{"formula": "trigonal Au₂ScYGe₂", "sg": "No. 156", "xc": "GGA-PBEsol", "bulk modulus [GPa]": 109}
{"formula": "tetragonal ordered Mg₀.₄Hg₀.₂Zn₀.₄Se", "sg": "No. 119", "xc": "GGA-PBEsol", "bulk modulus [GPa]": 55}
{"formula": "cubic Rb₃SF", "sg": "No. 221", "xc": "PET-MAD-S 1.6+D3(BJ) (machine-learned potential)", "bulk modulus [GPa]": 26}
{"formula": "Sn4Cd2Te5S", "sg": "Cmmm", "xc": "PET-OMat-S (machine-learned potential)", "bulk modulus [GPa]": 33}
{"formula": "tetragonal W₅Ta₄Ti", "sg": "No. 123", "xc": "EAM (force field)", "bulk modulus [GPa]": 233}
{"formula": "orthorhombic ZrSSe", "sg": "No. 36", "xc": "rVV10", "bulk modulus [GPa]": 36}
{"formula": "hexagonal AlIr₃YB", "sg": "No. 194", "xc": "GGA-PBEsol", "bulk modulus [GPa]": 217}
{"formula": "tetragonal HgCu₂SiS₄", "sg": "No. 121", "xc": "MACE-MPA-0 (machine-learned potential)", "bulk modulus [GPa]": 70}
{"formula": "half-Heusler RhHfAs", "xc": "GAM", "bulk modulus [GPa]": 135}
{"formula": "cubic NbKO₃", "xc": "GGA-PBEsol", "bulk modulus [GPa]": 190, "experiment": "NbKO3 (perovskite, Amm2): bulk modulus 138 GPa"}
{"formula": "orthorhombic ordered Hf₄In₀.₅Ga₀.₅C₂Te", "sg": "No. 44", "xc": "MACE-MPA-0 (machine-learned potential)", "bulk modulus [GPa]": 155}
{"formula": "Sc4S5Se", "sg": "C2/m", "xc": "SevenNet-0 (machine-learned potential)", "bulk modulus [GPa]": 42}
{"formula": "rhombohedral Au₃Rb₂CsSbAs", "sg": "No. 160", "xc": "PET-OMat-S (machine-learned potential)", "bulk modulus [GPa]": 16}
{"formula": "cubic Co₆NiTi", "sg": "No. 225", "xc": "MACE-MPA-0 (machine-learned potential)", "bulk modulus [GPa]": 191}
{"formula": "orthorhombic Ru₂WNbTa₂", "sg": "No. 65", "xc": "PET-OMAD-S (machine-learned potential)", "bulk modulus [GPa]": 245}
{"formula": "monoclinic ordered Mg₀.₂₅Cd₀.₂₅Zn₀.₅Se", "sg": "No. 8", "xc": "GGA-PBEsol", "bulk modulus [GPa]": 57}
{"formula": "orthorhombic HgCs₂Br", "sg": "No. 63", "xc": "GGA-PBEsol", "bulk modulus [GPa]": 8}
{"formula": "Ba4AgZn", "sg": "P4/mmm", "xc": "HISS", "bulk modulus [GPa]": 14}
{"formula": "monoclinic InAgCdMgS₄", "sg": "No. 8", "xc": "PET-MAD-S 1.6 (machine-learned potential)", "bulk modulus [GPa]": 54}
{"formula": "ScTiAg4", "sg": "P4/mmm", "xc": "SevenNet-l3i5 (machine-learned potential)", "bulk modulus [GPa]": 101}
{"formula": "tetragonal GaHf₄Si", "sg": "No. 97", "xc": "HSE", "bulk modulus [GPa]": 136}
{"formula": "trigonal Ni₃PdGeSi", "sg": "No. 156", "xc": "PET-OMat-S (machine-learned potential)", "bulk modulus [GPa]": 170}
{"formula": "orthorhombic Au₅Cu₃", "sg": "No. 38", "xc": "EAM (force field)", "bulk modulus [GPa]": 216}
{"formula": "tetragonal CrNb₄N₅", "sg": "No. 87", "xc": "GGA-PBEsol", "bulk modulus [GPa]": 318}
{"formula": "hexagonal AlPdTi", "sg": "No. 194", "xc": "MACE-MPA-0 (machine-learned potential)", "bulk modulus [GPa]": 129}
{"formula": "rhombohedral AlMo₄Nb₂Ti", "sg": "No. 166", "xc": "PET-OMat-S (machine-learned potential)", "bulk modulus [GPa]": 182}
{"formula": "Zn2OS", "sg": "I-42d", "xc": "GGA-PBEsol", "bulk modulus [GPa]": 106}
{"formula": "orthorhombic Al₄CuNi₄Pt", "sg": "No. 38", "xc": "GGA-PBEsol", "bulk modulus [GPa]": 183}
{"formula": "hexagonal GaMnLa₃S₇", "sg": "No. 173", "xc": "MACE-MPA-0 (machine-learned potential)", "remark": "not the ground state", "bulk modulus [GPa]": 49}
{"formula": "tetragonal Ga₄Co₃Mn", "sg": "No. 123", "xc": "GGA-PBEsol", "bulk modulus [GPa]": 178}
{"formula": "tetragonal Au₄Ta", "sg": "No. 139", "xc": "PET-MAD-S 1.6 (machine-learned potential)", "bulk modulus [GPa]": 134}
{"formula": "monoclinic Ga₄Ag₂Sc₃", "sg": "No. 12", "xc": "GGA-PBEsol", "bulk modulus [GPa]": 93}